Simulation summary

C14 Mn<sub>2</sub>Zr, ISPIN = 1
functional: PBE
DOS within ~0.4 eV of E<sub>F</sub>: 1.360 states/eV per atom

SnSSe, sheet
functional: PBEsol
remark: doubtful
IP: 5.88 eV

tetragonal LaC<sub>2</sub> [I4/mmm], +1.6% [001] uniaxial strain
functional: r2SCAN
remark: without LO-TO splitting
highest phonon wavenumber at q = 0 (without LO–TO splitting): 1666 cm⁻¹

WRu3O8 [Cmmm]
functional: MACE-MPA-0 (machine-learned potential)
arithmetic mean of the Voigt and Reuss shear moduli: 59.52 GPa
Young's modulus (Voigt–Reuss–Hill average): 163.6 GPa

hexagonal La2O3 [P-3m1], -2% biaxial strain in the (0001) plane
functional: PBE
calculated E<sub>g</sub>: 3.85 eV
experiment: unstrained La2O3 (P-3m1): band gap 6.0 eV (indirect, approximate)

tantalum niobium tungsten oxide (Ta<sub>2</sub>NbWO<sub>8</sub>) [Imm2]
functional: PBE
DOS within ~0.4 eV of E<sub>F</sub>: 0.386 states/eV per atom

scandium indium nitride (Sc<sub>2</sub>InN<sub>3</sub>) [Immm], sheared by +2.25% between the [100] and [010] axes
functional: PBEsol
lowest zone-centre optic mode frequency (negative when imaginary): 134.6 cm⁻¹

mercury zinc telluride (HgZnTe<sub>2</sub>) [R3m], +3% biaxial (0001) strain at constant perpendicular cell length
functional: Stillinger-Weber (force field)
lowest zone-centre optic mode frequency (negative when imaginary): 45.46 cm⁻¹